Calculated properties

compound, case, method, remark, "E_seg at the most favorable segregation site, relative to a substitutional site in bulk Ru (negative if bound) [eV]"
hcp Ru Σ7 (213̄0)[0001] symmetrical tilt grain boundary with V impurity, 1 solute atom per 0.61 nm², RPBE, the same calculation in r2SCAN missed its lab check, -0.41